DFT results

compound & symmetry & case & theory & remark & result \\
\hline
PbFe2O4 & Ama2, #40 & - & HSE06 & - & volume 15.7 Å³ per atom \\
CrAg & C2/m, #12 & - & r2SCAN & - & volume 16.1 Å³ per atom \\
Ti2Fe3Al & P63/mmc, #194 & (11-20) slab & r2SCAN & - & surface energy 2.45 J/m² \\
MgB2C6 & P21/c & (001) surface & r2SCAN & - & surface energy 0.87 J/m² \\
Cu5AlO3S & P1, #1 & - & r2SCAN+rVV10 & - & volume 11.4 Å³ per atom \\
Zr2Co2NiCuAl2 & R3m, #160 & - & PBEsol & the magnetic order is undecided & largest atomic moment 0.24 μB; magnetisation 0.06 T; size of the spin polarisation at Fermi level 10 %; lead of parallel spins over the best other order 1 meV per magnetic atom \\
PtCu22Au4 & F-43m, #216 & - & r2SCAN & - & bulk modulus 163 GPa \\
Y11Sb5O28 & Pm, #6 & - & r2SCAN & - & shear modulus 88 GPa; Young's modulus 223 GPa \\
AuGaHfO3 & P21/c, #14 & - & r2SCAN+rVV10 & - & net moment 0.00 μB per atom \\
SrGePN3 & P21, #4 & - & r2SCAN & - & energy of formation -0.74 eV per atom \\
Ca3O2 & P63/mcm & - & r2SCAN & - & energy of formation -2.37 eV per atom \\
Fe2Ga2Te5 & C2, #5 & - & r2SCAN+rVV10 & - & volume 28.1 Å³ per atom \\